Calculated properties

| Compound | Case | Method | Remark | Result |
|---|---|---|---|---|
| Si(100)-(2×1):H with one H per dimer atom | reaction Si-H* + BCl3 → Si-Cl* + BHCl2, 1.18 nm² cell | optB88-vdW//r²SCAN+rVV10 | r2SCAN+rVV10 missed its lab check on barriers | activation barrier from the adsorbed state 0.57 eV; ΔE‡ relative to the separated reactants 0.20 eV |
| dried a-SiO$_2$ with strained, exposed Si sites and 1.4 free OH/nm² | reaction PH2(tBu) → C4H10P* + H* (by P-H scission, with the H going to the surface's O, opening one of the surface's Si-O bonds; PH2(tBu) = (tert-butyl)phosphine), 1.45 nm² cell | HSE06-D3(BJ)//r²SCAN+rVV10 | r2SCAN+rVV10 missed its lab check on barriers; one patch of a glass that a learned potential made; the slab has a lower form | activation barrier from the adsorbed state 0.98 eV; ΔE‡ relative to the separated reactants -0.39 eV |
| clean (101) surface of anatase TiO$_2$ | ligand transfer O* + SO2Cl2 → O-SO2Cl* + Cl*, which hands Cl to a top Ti atom (originally bonded to 5 O), 1.55 nm² cell | r²SCAN+rVV10 | not checked against measurements | activation energy from the adsorbed state 1.12 eV; saddle-point energy relative to the separated reactants 0.45 eV; barrier height for the reverse reaction 2.09 eV; highest overall barrier between any state and a later state on the energy profile 1.12 eV |
| bare Mo(110) | reaction Et* + H* → C2H6 (ligand's removal by adsorbed hydrogen; following C2H6 → Et* + H*), 1.12 nm² cell | RPBE//r²SCAN+rVV10 | not checked against measurements | activation energy E$_a$ 1.19 eV; reverse barrier height with respect to the products in their adsorbed state 0.87 eV |
| a-HfO$_2$ with an OH site density of 6.7 sites/nm² | reaction C4H4N* + H2O → pyrrole + OH* at a full inhibitor layer of pyrrole (bound by pyrrole + OH* → C4H4N* + H2O; 3.3 per nm²), 1.19 nm² cell | rev-vdW-DF2//r²SCAN+rVV10 | r2SCAN+rVV10 missed its lab check on layers' densities and losses; a higher saddle may lie on the way; one patch of a glass that a learned potential made | activation barrier from the adsorbed state 0.64 eV; ΔE‡ relative to the separated reactants -0.29 eV |
| otherwise hydrogen-covered silicon (110) surface | reaction SiH2Cl2(g) → SiH2Cl* + Cl* (dissociative adsorption; SiH2Cl goes to the Ge atom and Cl to the Si atom) at two bonded surface atoms (bare Si and bare Ge), 1.25 nm² cell | r²SCAN+rVV10 | this method missed its lab check on barriers | activation energy from the adsorbed state 0.15 eV; ΔE$_{TS}$ with reactants at infinite separation as reference -0.22 eV; reverse activation barrier E$_a$(rev) 1.83 eV; energetic span δE, max(E$_j$ − E$_i$) with state j after state i 0.15 eV |
| bilayer-stepped 4H-SiC(000$\bar{1}$), otherwise H-saturated | reaction SiHCl(g) → SiHCl* (addition to dangling bonds; the Si atom bridges the two sites) at an atom of a step's edge and the lower terrace's nearest (bare Si and bare C), 2.62 nm² cell | r²SCAN+rVV10 | this method missed its lab check on barriers; no saddle was found | activation barrier relative to the start of the reaction pathway 0.00 eV |
| Ge(111) with one Cl on each top Ge atom | etch step (*Ge)3GeCl + H(g) → (*Ge)2GeHCl + *Ge• (H• breaking the Ge-Ge back bond), 1.25 nm² cell | r²SCAN+rVV10 | this method missed its lab check on barriers; semilocal DFT tends to lower or remove radicals' barriers; the saddle may be that of another motion | activation energy from the adsorbed state 0.13 eV; saddle-point energy relative to the separated reactants 0.07 eV; highest overall barrier between any state and a later state on the energy profile 0.13 eV |
| pristine C54-TiSi$_2$(001) | reaction MoCp2H2 → MoH(C5H5)2* + H* (MoCp2H2 = bis(cyclopentadienyl)dihydridomolybdenum), 1.57 nm² cell | optB88-vdW//r²SCAN+rVV10 | r2SCAN+rVV10 missed its lab check on barriers; a higher saddle may lie on the way; the adsorbed molecule has a nearly broken bond; the slab has a lower form | activation barrier from the adsorbed state 0.31 eV |
| bare W(110) | reaction OctPO3H2 → C8H18O3P* + H* (by C-H scission; OctPO3H2 = octylphosphonic acid), 1.48 nm² cell | optB88-vdW//r²SCAN+rVV10 | r2SCAN+rVV10 missed its lab check on barriers; crowded by its periodic images | activation barrier from the adsorbed state 0.89 eV; ΔE‡ relative to the separated reactants -1.43 eV |
| otherwise clean GaAs(001)-c(4×4)α | reaction H2(g) + CH3* → H* + CH4(g) (exchange with a surface group; the molecule's H atom bonds to the surface group's C atom, and the rest of the molecule stays on the surface) at a surface Ga atom, a neighbouring As bears H, the dimer is the middle one of its block, 1.28 nm² cell | RPBE//r²SCAN+rVV10 | not checked against measurements | activation energy from the adsorbed state 2.03 eV; ΔE$_{TS}$ with reactants at infinite separation as reference 2.02 eV; reverse barrier height with respect to the products in their adsorbed state 2.35 eV |
| (0001)-oriented Ru with a (2×2) superstructure of hcp-bound O (one O per four surface Ru atoms) | reaction Hf(NEtMe)4 → Hf(NEtMe)3* + NEtMe* (Hf(NEtMe)4 = tetrakis(ethylmethylamido)hafnium), 1.01 nm² cell | RPBE//r²SCAN+rVV10 | r2SCAN+rVV10 missed its lab check on barriers; crowded by its periodic images | activation barrier from the adsorbed state 0.20 eV; ΔE‡ relative to the separated reactants 1.62 eV |
| β-Si3N4(0001) with 6.0 NH2 and 6.0 NH per nm² | reaction N-AlEt2* + NH3 → N-AlEt(NH2)* + C2H6 (co-reactant's ligand exchange; following N-H* + AlEt3 → N-AlEt2* + C2H6; the grafted Al is bonded to one N and two NH2 of the surface), 1.50 nm² cell | ωB97M-V//r²SCAN+rVV10 | r2SCAN+rVV10 missed its lab check on barriers; a higher saddle may lie on the way; a lower path may exist | activation energy from the adsorbed state 1.74 eV; ΔE$_{TS}$ with reactants at infinite separation as reference 1.40 eV; reverse barrier height with respect to the products in their adsorbed state 2.61 eV |
| hydroxylated α-Al$_2$O$_3$ substrate, (0001) face, bridging OH site density 15.3 nm⁻² | reaction O-H* + (O)2HfCl2* → (O)3HfCl* + HCl (later ligand exchange; following O-H* + HfCl4 → O-HfCl3* + HCl and then O-H* + O-HfCl3* → (O)2HfCl2* + HCl; the grafted Hf is bonded to two O and two OH of the surface), 1.37 nm² cell | r²SCAN+rVV10 | this method missed its lab check on barriers; no saddle was found | activation energy E$_a$ 1.30 eV; overall energy barrier including desorption (largest rise from any state to a later one) 1.30 eV |
| Cu$_2$O(100) surface bearing 5.6 bridging OH groups per nm², representing the native oxide of copper | reaction Mo(cht)(CO)3 → C10H7MoO3* + H* (by C-H scission; Mo(cht)(CO)3 = tricarbonyl(cycloheptatriene)molybdenum), 1.43 nm² cell | rev-vdW-DF2//r²SCAN+rVV10 | r2SCAN+rVV10 missed its lab check on barriers | activation barrier from the adsorbed state 1.58 eV; ΔE‡ relative to the separated reactants 0.81 eV |
| Nb(110) with 7.3 F per nm² on its terrace | etch step *NbO + *F → NbOF(g) (the Nb is an adatom, and takes F from the terrace), 1.23 nm² cell | rev-vdW-DF2//r²SCAN+rVV10 | not checked against measurements; its electronic state is in doubt | energy barrier 0.34 eV |